Computed values

We ran ωB97M-V//r2SCAN+rVV10 on the reaction toluidine → C7H8N* + H* (by N-H scission, opening one of the surface's Si-O bonds; toluidine = p-toluidine) on methyl-terminated amorphous SiO₂ with residual OH (2.8 Si-CH₃ and 1.4 OH per nm²), a model of SiOCH (1.45 nm² cell) (remark: r2SCAN+rVV10 missed its lab check on barriers; one patch of a glass that a learned potential made; the slab may have a lower form) and found that its barrier height measured from the adsorbed state is 1.91 eV and its energy of the transition state with respect to the separated reactants is 0.81 eV.

We ran r2SCAN+rVV10 on the etch step F2(g) → F (on a further Si) + F (on the site's own Si and its neighbour Si), with the surface's Si-Si parted (the first reaction of F2 near the Si-H end group's bond of (*Si)2(*SiH)SiH) on Si(100) 2×1 with both atoms of every dimer bearing one H (1.18 nm² cell) (remark: this method missed its lab check on barriers; another bond may react more easily; no saddle was found) and found that its activation energy from the initial state is 0.00 eV.

When the reaction SiH3CH3(g) → SiH2CH3* + H* (dissociative adsorption) at the two atoms of one dimer (bare Ge and bare Ge) on clean Si0.5Ge0.5(001)-2×1, strained to the lattice of Si (−2.0%) (2.36 nm² cell) is calculated with r2SCAN+rVV10 (remark: this method missed its lab check on barriers; one random arrangement of the alloy), the ΔE‡ (from the adsorbed state) is 0.64 eV, the E_TS − E(separated reactants) is 0.12 eV, the reverse activation energy is 1.74 eV and the overall kinetic barrier (largest cumulative energy climb between any state and a later one) is 0.64 eV.